First-principles data

## amorphous SiO₂ surface carrying 4.1 × 10¹⁴ OH/cm², band of the O-H stretch of weakly hydrogen-bonded OH bonded to Si (one mode per cell) at the reacting site after the step O-H* + O-Si(nPr)Cl2* → (O)2Si(nPr)Cl* + HCl (earlier: Si(nPr)Cl3 binds at O-H and loses Cl as HCl), 1.5 nm² cell
r²SCAN+rVV10 results
remark: such values missed their lab check in r2SCAN+rVV10; one small patch, and a learned potential made the glass; the product may have lower forms
harmonic wavenumber: 3782 cm-1
harmonic frequency of the deuterated isotopologue (D replacing H): 2754 cm-1

## otherwise H-covered Si(001)-2×1, band of the twist of GeH2 bonded to Ge and Si (mixed with the wag of GeH2 bonded to Ge and Si; one mode per cell) at the reacting site after the step Ge2H6(g) → Ge2H5* + H* (at the two atoms of one dimer (bare Si and bare Si)), 2.4 nm² cell
r²SCAN+rVV10 results
remark: not checked against measurements; the product may have lower forms
IR intensity per cell with the field normal to the surface: 23 km/mol

## individual titanium atom adsorbed on the (0001) surface of ruthenium under an equibiaxial compressive strain of 3%
r²SCAN+rVV10 results
remark: not checked against measurements
activation energy for adatom hopping along the easiest direction: 0.370 eV

## an extra Cs atom in porous organosilicate glass (SiCOH) with two methyl groups to three Si, charge +1, Fermi level at mid-gap, mean over cells' lowest sites
PBEsol on r²SCAN geometries results
remark: not checked against measurements; the glass is a bond-switching model
formation energy in the Cs-rich limit (bulk Cs reference): -1.82 eV
dissolution energy with respect to a free Cs atom: -2.59 eV

## monoclinic ZrO2 [P21/c], interstitial Zr, net spin 1 μB at charge +3 and 0 μB at charge +2
HISS results
remark: such values missed their lab check
emission FWHM at 0 K for electron capture in charge state +3: 0.44 eV

## SiC [F4̄3m, cubic], titanium on the silicon sublattice at the C-core 30° Shockley partial dislocation, Burgers vector 1/6⟨112⟩, line along ⟨110⟩, glide plane (111), core structure: glide set, with its core atoms paired along the line, one defect per 12.3 Å of line
DFT-r2SCAN results
nearest-neighbour distance of Ti in the bulk, charge state 0: 2.00 Å
Löwdin charge of Ti in the bulk, charge state 0: 1.16 e
bulk defect relaxation volume (q = 0): 5.3 Å3

## zinc blende GaN co-doped with 25% Mg and 25% Sn on the cation sites, stress-free, one quasi-random Ga24Mg12Sn12N48 cell
r²SCAN+rVV10 results
mean qB(Ga): 1.63 e
mean qB(Sn): 1.98 e
mean qB(Mg): 1.69 e
mean qB(N): -1.73 e

## baddeleyite-type HfO₂, Ca substitutional on Hf neighboring a F substitutional on O, charge 0, spin 1/2, on the O site with 3 Hf at a mean 2.08 Å, about C1 symmetry, nucleus: Ca with 1 F at 2.23 Å and 6 O at 2.25 to 2.38 Å, part of the defect, 2.35 Å from the atom with the most spin
DFT-HSE06 results
remark: this charge is never the stable one
Voronoi atomic spin population ρ: 0.015 electrons
PAW-sphere s spin population of the atom: 0.004 electrons
p-projected spin magnetization within the atom's PAW sphere: 0.004 electrons
d-orbital spin population in the atom's PAW sphere: 0.006 electrons

## beta-Si₃N₄ (0001) (clean surface), Cl atom (bonded to Si; Cl-Si 2.20 Å) of intact adsorbed Si2Cl6, coverage 0.67 per nm²
HSE06 ΔSCF on r²SCAN+rVV10 geometries results
remark: its lab check passed, but had no case like this; the surface is metastable, as it has a lower form; partly dissociated, with a bond stretched by over 18%; at best metastable, as a reacted form is lower
Cl 2p3/2 binding energy (referenced to the vacuum level of the adsorbate-free surface, calibrated to one measured line): 203.62 eV

## sinoite (Si₂N₂O), O-site vacancy neighboring interstitial H, charge +1, atom: O with 2 Si at 1.62 Å, 3.2 Å from the defect
DFT-r2SCAN results
remark: the H fills the vacancy
ground-state q_Bader(O): -1.64 e
O Bader charge variation ΔQ with respect to the perfect lattice: 0.00 e

## amorphous In-Ga-Zn oxide (In:Ga:Zn = 5:1:3), Zn atom (bonded to 5 O; 3.11 Å from the defect) at interstitial H (charge +1; as a hydroxyl; nearest metals In at 2.5 Å, In at 2.6 Å, Zn at 2.6 Å, In at 2.7 Å and Zn at 2.7 Å)
DFT-r2SCAN results
remark: such values missed their lab check; a learned potential made the glass
nuclear quadrupole coupling constant C_Q of ⁶⁷Zn: -20.2 MHz
asymmetry parameter of the nuclear quadrupole interaction: 0.71

## gaseous AsH(NEtMe)2, name: bis(ethylmethylamino)arsine
binary-encounter-Bethe (BEB) theory on G0W0 levels//ωB97X-D3(BJ) results
remark: not checked against measurements
total ionization cross section at an incident electron energy of 50 eV: 26.4 Å²
total ionization cross section at an incident electron energy of 70 eV: 27.7 Å²
total ionization cross section at an incident electron energy of 100 eV: 26.7 Å²
total ionization cross section at an incident electron energy of 200 eV: 20.8 Å²
total ionization cross section at an incident electron energy of 500 eV: 12.1 Å²
total ionization cross section at an incident electron energy of 1000 eV: 7.26 Å²

## gas-phase dissociative ionization e⁻ + Mg(EtCp)(NH2) → Mg(EtCp)⁺ + NH2 + 2 e⁻
r²SCAN-D4//ωB97X-D3(BJ) results
remark: not checked against measurements
reaction threshold energy from thermochemistry at 0 K: 9.80 eV

## ZnS [F-43m], Li on Zn's site at the Zn core of the 30° Shockley partial, Burgers vector 1/6⟨112⟩, line along ⟨110⟩, glide plane (111), core structure: glide set, unreconstructed, one defect per 15.2 Å of line
DFT-r2SCAN results
remark: this method missed its lab check in Si; includes the potential of a charged line, which depends on the cell
Eb to the dislocation (Eb > 0 attractive), EF − E_VBM = 0.99 eV: 0.87 eV
Eb to the dislocation (Eb > 0 attractive), EF − E_VBM = 1.88 eV: 0.87 eV

## HfO₂ on In₂O₃ (both amorphous), In vacancy with added 3 H (charge 0; 3.4 Å into the amorphous In2O3 from the interface; nearest its centre are H at 0.6 Å, O at 1.4 Å and H at 1.8 Å) in a stack
PBEsol on HSE06 geometries results
remark: atoms' shifts narrowly missed their lab check; one small model of the interface; includes a wider rearrangement of the stack
defect-induced initial-state ΔEB(In 3d) for one atom at a distance of 3.9 Å from the defect center: -0.03 eV
defect-induced initial-state ΔEB(O 1s) for one atom at a distance of 4.1 Å from the defect center: 0.28 eV
defect-induced initial-state ΔEB(In 3d) for one atom at a distance of 4.2 Å from the defect center: 0.05 eV
defect-induced ΔEB(O 1s) (initial state, averaged over 2 atoms 4.3 Å from the defect center): 0.04 eV
defect-induced initial-state ΔEB(In 3d) for one atom at a distance of 4.4 Å from the defect center: 0.03 eV
defect-induced initial-state ΔEB(O 1s) for one atom at a distance of 4.4 Å from the defect center: 0.24 eV

## Si on Hf's site near the interface of monoclinic HfO2(001) on amorphous SiO2, 0.4 Å into the monoclinic HfO2 from interface 2, at a site bonded to 7 O
DFT-HSE06 results
remark: one site in one model; a metastable level; includes a wider rearrangement of the stack; this method missed its lab check; includes rebonding
vertical level above the valence band of monoclinic HfO₂, charge +1 to 0: 2.56 eV
relaxation energy after the vertical transition from charge +1 to 0: 1.58 eV
configuration coordinate displacement ΔQ for the +1/0 transition: 9.6 amu^½ Å

## one Se atom on free-standing graphene with a divacancy whose 4 rim atoms each carry one H
RPBE-D3(0) on r²SCAN+rVV10 geometries results
remark: barely checked against measurements; a lower state that displaces an atom of the sheet isn't counted
adsorption energy E_ads at the most favourable site (referenced to the free atom, positive means bound): 1.12 eV

## clean α-Al₂O₃(0001), C atom (bonded to O and Co; C-O 1.14 Å, C-Co 1.78 Å; one of 3 alike) of intact adsorbed dicobalt hexacarbonyl tert-butylacetylene, coverage 0.73 per nm²
PBEsol ΔSCF on r²SCAN+rVV10 geometries results
remark: not checked against measurements; a bond of the surface opens; less sure, as electrons probably drifted into a level that the hole pulls down
core-level C 1s binding-energy shift (relative to C bonded to O and Co in gaseous CCTBA, a mean over 6 such atoms): -0.12 eV

## glassy Ga₂O₃, Ga atom (bonded to 5 O; 2.94 Å from the defect) at an O vacancy holding one H (charge +1; as H on metal; the missing O was bonded to 3 Ga; nearest metals Ga at 1.9 Å, Ga at 2.2 Å, Ga at 2.6 Å, Ga at 2.7 Å and Ga at 2.9 Å)
HSE06 on r²SCAN geometries results
remark: such values missed their lab check; a learned potential made the glass
⁷¹Ga quadrupole coupling constant (C_Q): 17.3 MHz

## a-GaZnO (Ga:Zn = 1:2), Zn atom (with a share of the trapped electrons; neighbours O at 1.93, 1.95 and 2.47 Å; nearest metal Zn at 2.51 Å; 1.41 Å from the defect) at an O vacancy (charge 0; the missing O was bonded to 1 Ga and 3 Zn; nearest metals Zn at 1.4 Å, Zn at 1.8 Å, Zn at 1.8 Å, Ga at 3.2 Å and Zn at 3.2 Å)
DFT-r2SCAN results
remark: such values missed their lab check; a learned potential made the glass; includes a lasting rearrangement of the glass
nuclear quadrupole coupling constant C_Q of ⁶⁷Zn: 38.1 MHz
asymmetry parameter of the nuclear quadrupole interaction: 0.41

## the reaction IrF6* + B* → IrF5* + BF* on Ir(100)
harmonic transition-state theory on RPBE//rev-vdW-DF2 results
log10 k_fwd (s⁻¹ per site, unit coverages) at 200 °C: 4.8
log10 k_fwd (s⁻¹ per site, unit coverages) at 300 °C: 6.1
log10 k_fwd (s⁻¹ per site, unit coverages) at 400 °C: 7.0
log10 of the backward rate constant in site⁻¹ s⁻¹ at 300 °C and unit coverages: -16.7

## hydroxylated w-ZnO(0001) with a bridging OH coverage of 5.6 nm⁻², O atom (in C5H14NOSn; bonded to H and Sn, and to Zn of the surface; donating an H bond to O) of the adsorbed product of the step O-Sn(iPr)(NMe2)2* + H2O → O-Sn(iPr)(NMe2)(OH)* + HNMe2 (earlier: Sn(iPr)(NMe2)3 binds at O-H and loses NMe2 as HNMe2), coverage 0.92 per nm²
PBEsol ΔSCF on r²SCAN+rVV10 geometries results
remark: not checked against measurements; the slab has an unscreened polarization field; the product may have lower forms
O 1s binding energy shift relative to O bonded to 2 H in gas-phase H₂O: -5.37 eV

## amorphous InGaZnO₄ surface carrying 6.9 × 10¹⁴ OH/cm², band of the wag of CH2 bonded to C and Zn (mixed with the rock of CH3 bonded to C; one mode per cell) at the reacting site after the step O-H* + ZnEt2 → O-ZnEt* + C2H6, 1.2 nm² cell
DFT-PBEsol results
remark: not checked against measurements; one small patch, and a learned potential made the glass; the product may have lower forms
IR intensity per cell with the field normal to the surface: 19 km/mol

## a-InGaO (In:Ga = 1:2), Ga atom (bonded to 5 O; 3.55 Å from the defect) at an O vacancy holding one H (charge +1; as H on metal; the missing O was bonded to 1 In and 2 Ga; nearest metals Ga at 1.7 Å, In at 2.2 Å, Ga at 2.4 Å, In at 3.2 Å and Ga at 3.6 Å)
HSE06 on r²SCAN geometries results
remark: such values missed their lab check; a learned potential made the glass; the sign means little, as η is near 1
⁷¹Ga quadrupole coupling constant (C_Q): -14.0 MHz

## the reaction Hf(CH3)* + H* → Hf* + CH4* on Hf/N-terminated HfN(100)
harmonic transition-state theory on optB88-vdW//rev-vdW-DF2 results
remark: the same calculation in rev-vdW-DF2 missed its lab check on barriers; the saddle is only one stage's, and another may be higher; DFT didn't follow the whole path
log10 of the backward rate constant in site⁻¹ s⁻¹ at 300 °C and unit coverages: 10.3

## zircon (ZrSiO₄), interstitial Au, in the lowest form on its migration path
DFT-r2SCAN results
remark: a rival form or path lies close; not checked against measurements
relaxation volume at charge -1, Fermi level at the top of the valence band: 15.2 Å3
defect relaxation volume in charge state -1 at EF = E_CBM: 10.8 Å3

## the gas-phase abstraction Si(CH3)3(N(CH3)2) + F → Si(CH3)3(N(CH2)(CH3)) + HF
ωB97X-D3(BJ) results
internuclear separation of the reacting C–H bond in the first reactant: 1.10 Å
Mayer bond order (MBO) of the reactive C–H bond in the first reactant: 0.96
partial charge on the reacting carbon atom of the first reactant (Hirshfeld): -0.07 e

## amorphous In-Ga-Zn-O (In:Ga:Zn = 3:2:1), O atom (bonded to 3 In at 2.08 to 2.21 Å), defect-free, quenched sample 4
DFT-r2SCAN results
remark: such values missed their lab check; a learned potential made the glass
C_Q (e²qQ/h) of ¹⁷O: 5.48 MHz
asymmetry parameter of the nuclear quadrupole interaction: 0.23

## Cu(111) with no preadsorbed species, band of the Mo-C stretch of C bonded to Mo and O (one mode per cell) at the reacting site after the step Mo(CO)6 → Mo(CO)5* + CO*, 0.9 nm² cell
r²SCAN+rVV10 results
remark: such values missed their lab check in r2SCAN+rVV10; the product may have lower forms
harmonic wavenumber: 406 cm-1

## F-decorated N dangling bond at an Si–N–Si site close to the Si₃N₄-on-Si(001) interface, 0.4 Å into the amorphous Si3N4 from interface 1
DFT-HSE06 results
remark: one site in one model; shallow levels aren't counted; a lower structure may be missing; its depth differs with its charge
stable charge q for EV ≤ EF ≤ EC of Si: 0.00 e

## amorphous In-Zn oxide (In:Zn = 1:5), In atom (bonded to 5 O; 2.72 Å from the defect) at two interstitial H from a split H2 (charge 0; as one H on metal and a hydroxyl; the metals nearest to either H are Zn at 1.6 Å, Zn at 2.4 Å, Zn at 2.5 Å, In at 2.6 Å and In at 2.7 Å)
LAK on r²SCAN geometries results
remark: such values missed their lab check, which had only other elements; a learned potential made the glass; includes a lasting rearrangement of the glass
¹¹⁵In NQCC (C_Q): -146 MHz

## reaction Rh(acac)(cod)* → Rh(CH3C(O)CHC(CH2)O)(cod)* + H* on Rh(111) precovered with 23.5 B per nm², 1.57 nm² cell, acac: acetylacetonate, cod: 1,5-cyclooctadiene
r²SCAN+rVV10//rev-vdW-DF2 results
remark: the same calculation in rev-vdW-DF2 missed its lab check on clean surfaces' barriers; the surface itself rearranges; an adsorbed state may be short-lived; the layer has a lower arrangement that the search missed; the search may have missed a lower arrangement of the layer; the slab's lower magnetic state isn't used
activation energy from the adsorbed reactant: 1.28 eV